Calculated properties

Compound  System  Method  Remark  Result
amorphous InZnO_x (In/Zn = 1/3)  O atom (neighbours Zn at 1.94 Å (which has 4 O), Zn at 1.94 Å (3 O), Zn at 1.99 Å (4 O), In at 2.13 Å (5 O); 3.09 Å from the defect) at an O vacancy holding one H (charge -1; as H on metal; the missing O was bonded to 1 In and 3 Zn; nearest metals Zn at 1.5 Å, Zn at 1.8 Å, In at 2.0 Å, Zn at 2.5 Å and Zn at 3.1 Å)  HSE06 on r2SCAN geometries  such values missed their lab check; a learned potential made the glass; it may ionize in a larger cell; metals trap two of the electrons, and in HSE06 such forms are almost never as stable as charge +1  C_Q(¹⁷O) -1.89 MHz; EFG tensor asymmetry 0.42
In-Ga-Zn oxide (amorphous, 4:1:1 metal atomic ratio)  O atom (of a hydroxyl; neighbours In at 2.16 Å (which has 5 O), In at 2.18 Å (5 O); H at 0.982 Å; 0.98 Å from the defect) at an O vacancy holding two H (charge +2; as one H on metal and a hydroxyl; the missing O was bonded to 3 In and 1 Ga; nearest metals In at 2.2 Å, In at 2.2 Å, In at 2.3 Å, Ga at 2.4 Å and In at 3.1 Å)  r2SCAN meta-GGA  such values missed their lab check; a learned potential made the glass; the sign means little, as η is near 1  C_Q(¹⁷O) 5.63 MHz; EFG tensor asymmetry 0.84
a-InGaZnO4 cooled at a rate of 270 × 10¹² K/s  O atom (bonded to 2 In and 1 Zn at 1.94 to 2.06 Å), no defects, quench #2  r2SCAN meta-GGA  such values missed their lab check; a learned potential made the glass  C_Q(¹⁷O) 5.32 MHz; EFG tensor asymmetry 0.68
In-Ga-Zn oxide (amorphous, 5:1:6 metal atomic ratio)  O atom (bonded to 1 In and 2 Zn; 2.02 Å from the defect) at interstitial H (charge +1; as a hydroxyl; nearest metals Zn at 2.5 Å, Zn at 2.6 Å, In at 2.6 Å, In at 2.6 Å and In at 2.8 Å)  LAK on r2SCAN geometries  such values missed their lab check; a learned potential made the glass  C_Q(¹⁷O) 3.56 MHz
In-Ga-Zn oxide (amorphous, 2:1:1 metal atomic ratio)  O atom (neighbours Ga at 1.98 Å (which has 4 O), In at 2.12 Å (5 O), Zn at 2.15 Å (5 O), In at 2.19 Å (6 O); 3.67 Å from the defect) at interstitial H (charge -1; as H on metal; nearest metals Ga at 1.8 Å, In at 2.0 Å, Zn at 2.5 Å, In at 3.1 Å and Ga at 3.2 Å)  HSE06 on r2SCAN geometries  such values missed their lab check; a learned potential made the glass; usually not the lowest form at this charge; the sign means little, as η is near 1  C_Q(¹⁷O) 2.00 MHz; EFG tensor asymmetry 0.79
In-Ga-Zn oxide (amorphous, 2:1:2 metal atomic ratio)  O atom (bonded to 2 In, 1 Ga and 1 Zn at 1.86 to 2.35 Å), no defects, quench #4  LAK on r2SCAN geometries  such values missed their lab check; a learned potential made the glass  C_Q(¹⁷O) -1.61 MHz
In-Ga-Zn oxide (amorphous, 4:2:3 metal atomic ratio)  O atom (bonded to 2 In and 1 Ga; 2.92 Å from the defect) at an O vacancy (charge 0; the missing O was bonded to 3 In; nearest metals In at 1.6 Å, In at 2.0 Å, In at 2.2 Å, Ga at 3.0 Å and Zn at 3.2 Å)  r2SCAN meta-GGA  such values missed their lab check; a learned potential made the glass  C_Q(¹⁷O) 4.22 MHz; EFG tensor asymmetry 0.83
In-Ga-Zn oxide (amorphous, 2:1:3 metal atomic ratio)  O atom (bonded to 2 In and 2 Zn at 2.01 to 2.23 Å) (the lower in coupling of 2 such), no defects, quench #2  r2SCAN with semicore states  such values missed their lab check; a learned potential made the glass  C_Q(¹⁷O) 2.66 MHz